Simulation summary

| compound | symmetry | case | functional | remark | result | measured |
|---|---|---|---|---|---|---|
| Mn6Fe7 | R-3m | (01-12) surface | r²SCAN | - | surface energy 2.05 J/m2 | - |
| MnSeO4 | Cmcm | - | r2SCAN+U | - | density 4.14 g/cm³; energy above competing phases 60 meV/atom | density 4.311 g/cm³ (α, NiSO4 type, X-ray density) |
| defect chalcopyrite ZnGa2Te4 | I-4 | - | AFQMC on cohesion (against r2SCAN) | - | correction by AFQMC to the cohesive energy 0.07 eV per atom | - |
| tau-MnAl | - | - | r²SCAN | - | theoretical band gap 0.00 eV | - |
| rhombohedral BaTiO3 | - | (21-31) facet | r²SCAN | - | surface energy 1.21 J/m2 | - |
| V3Co3Ga2 | R3m | - | r²SCAN | - | density 7.94 g/cm³; energy above competing phases 67 meV/atom; cohesive energy 4.48 eV/atom; states at Fermi level 0.36 per eV per atom | - |
| Na2Zn2Si2O7 | C2221 | - | r²SCAN | - | volume 12.3 Å³/atom | - |
| HfVGe | I4/mmm | (110) facet | r²SCAN | - | work function 4.07 eV | - |
| CsMgI3 | P6_3/mmc | - | r²SCAN | - | volume 42.0 Å³/atom | - |
| Bi2Cu4O5 | Pnna | - | DD-r2SCANH with spin-orbit coupling | - | excess of the least direct gap over the band gap by DD-r2SCANH 0.02 eV | - |
| Li3AgF6 | R3 | - | r²SCAN | - | density 3.87 g/cm³; energy above competing phases 40 meV/atom; cohesive energy 3.65 eV/atom | - |
| BaSnF6 | R-3m | - | r2SCAN+rVV10 | - | bulk modulus 62 GPa | - |
| TlOH·H2O | P21/c | - | HSE | - | theoretical band gap 4.03 eV | - |
| Sr2CaUO6 | P2_1/c | - | r²SCAN | - | volume 15.2 Å³/atom | - |
| Ca2AlVO5 | Ima2 | (211) facet | r²SCAN | - | surface energy 1.53 J/m2 | - |
| In3CrF6 | Pnnm | - | r2SCAN+U | the magnetic order is undecided | largest atomic moment 2.41 μB; magnetisation 0.20 T; lead of parallel spins over the best other order 0.0 meV per magnetic atom | - |
| CsB6 | Pm-3m | - | r²SCAN | - | density 4.00 g/cm³; energy above competing phases 132 meV/atom; cohesive energy 5.27 eV/atom; states at Fermi level 0.23 per eV per atom | - |
| MgTi4Co5 | R-3m | (11-20) surface | r²SCAN | - | work function 4.27 eV | - |
| Mn6RhPt | P4/mmm | (111) facet | r²SCAN | - | surface energy 1.87 J/m2 | - |
| Lu2MgTe4 | Fd-3m | - | r2SCAN0 | - | net magnetic moment 0.00 μB/atom | - |
| β-K2Te2 | P63/mmc | - | r2SCAN+rVV10 | - | formation energy -1.00 eV/atom | - |
| wurtz-stannite AgCd2GaS4 | - | - | r2SCAN+rVV10 | - | density 4.76 g/cm³; energy above competing phases 0 meV/atom; cohesive energy 3.35 eV/atom | density 4.7557 g/cm³ (orthorhombic, X-ray density) |
| CaCrF5 | C2/c | - | r2SCAN+U | - | bulk modulus 81 GPa | - |
| perovskite MnTiO3 | - | - | r2SCAN+U | - | density 4.84 g/cm³; energy above competing phases 51 meV/atom | MnTiO3 (pyrophanite, R-3): density 4.54 g/cm³ |